r²SCAN+SOC run on WAl4 (Cm), germanium replacing aluminum (Ge_Al) (site 2 of 7), 1 in 24 finished: DOS within ~0.4 eV of EF = 0.251 states/eV per atom
HSE06 hybrid DFT run on Ti2AlC MAX phase (P63/mmc), rhodium replacing titanium (Rh_Ti), 1 in 16 finished: DOS within ~0.4 eV of EF = 0.342 states/eV per atom
BEEF-vdW run on W3Al (Pm-3n) finished: DOS within ~0.4 eV of EF = 0.396 states/eV per atom
HSE06 hybrid DFT run on Ba3Sr3SnPb2Ge3 (C2) finished: DOS within ~0.4 eV of EF = 0.310 states/eV per atom